Simulation summary

With hybrid DFT (HSE06), we obtain for a silicon dopant on a gallium site (site 4 of 4) in ordered Ga0.8Al0.2P0.8Sb0.2 (No. 8) (1 in 12) a theoretical widest gap near the Fermi level of 1.212 eV and a theoretical gap between filled and empty levels of 0.000 eV.
With r2SCAN+rVV10, we obtain for Ru substituting for Fe (next to 4 B, 5 Co, 3 Fe and 3 Ni) in Fe3Co4NiB4 (Cm) (1 in 9) a substitution energy of 0.56 eV.
Calculations on MoCo8 (No. 139) with EAM (force field) (remark: doubtful: it relaxed to a cell whose proportions differ from the given one's by over 8%; without LO-TO splitting) yield a highest zone-center phonon frequency of 274 cm⁻¹.
With r2SCAN+SOC, we obtain for a (10-10)-oriented Y2ZrZn3 surface (No. 164) (4.2 Å film) a theoretical band gap of 0.00 eV.
Calculations on a neutral Mg vacancy (site 1 of 3) in Mg7Sb (P-6m2) (48-atom cell, Mg-rich) with DFT (r2SCAN) (remark: doubtful) yield a formation energy of 0.98 eV.
Calculations on a niobium dopant on a tungsten site (next to 6 Te) in ordered WVS2.5Te1.5 (No. 156) (1 in 6) with rVV10 yield a density of states within about 0.4 eV of the Fermi level of 0.472 states/eV per atom, a spin polarisation near the Fermi level of -17.98 %, a net spin moment of the cell of 4.745 μB and a largest spin moment on one atom of 0.809 μB.
Calculations on a (110)-oriented Pd4Cu surface (No. 139) (5.8 Å film) with DFT (r2SCAN) yield a mean distance to the nearest neighbour of 2.637 Å, a distance between the film's outermost nuclei of 3.883 Å and a shortest distance between two atoms of 2.545 Å.
With vdW-DF3-opt2, we obtain for Pt5Ni3Si8 (No. 6) a density of states within about 0.4 eV of the Fermi level of 0.271 states/eV per atom.
Calculations on a (001)-oriented Pt2Cu surface (No. 63) (3.9 Å film) with rMS-RPBEl yield a work function of 5.31 eV.
Calculations on MnNi2 (No. 141) with DFT (r2SCAN) yield a density of states within about 0.4 eV of the Fermi level of 0.653 states/eV per atom, a spin polarisation near the Fermi level of -25.88 % and a largest spin moment on one atom of 3.648 μB.
With DFT (PBEsol), we obtain for CsSrF3 (Pm-3m) a theoretical widest gap near the Fermi level of 6.301 eV and a theoretical gap between filled and empty levels of 6.301 eV.
Calculations on a (100)-oriented La2Pd2Te surface (No. 127) (3.9 Å film) with DFT (PBEsol) yield a surface energy of 1.07 J/m².
With SOGGA, we obtain for Sc6Sn2Si (P31m) a density of states within about 0.4 eV of the Fermi level of 1.303 states/eV per atom.
With r2SCAN+SOC, we obtain for the (111) surface of MgGa3 (Pm-3m) (11.9 Å film) a density of states within about 0.2 eV of the Fermi level of 0.321 states/eV per atom.
With hybrid DFT (HSE06), we obtain for the (11-20) surface of Ni3Cu (R-3m) (7.4 Å film) (remark: doubtful) a work function of 4.13 eV.
Calculations on Ga substituting for Pb in La5Pb3S (P63/mcm) (1 in 12) with PET-OMat-S (machine-learned potential) yield a substitution energy of 0.60 eV.